Calculated properties

When MnFeAu₈Zn₆ in #139 is calculated with DFT-r2SCAN, the theoretical electronic band gap is 0.0 eV. We ran DFT-PBEsol on a (100)-oriented InBi₃Te₄ surface in #139 (film thickness 12.8 Å) and found that its theoretical electronic band gap is 0.0 eV. When ZnCdGePbAs₄ in #5 is calculated with AM05, the theoretical electronic band gap is 0.0 eV. When a (10-10)-oriented ZrPtSi surface in #186 (film thickness 10.9 Å) is calculated with HSE12s, the theoretical electronic band gap is 0.0 eV.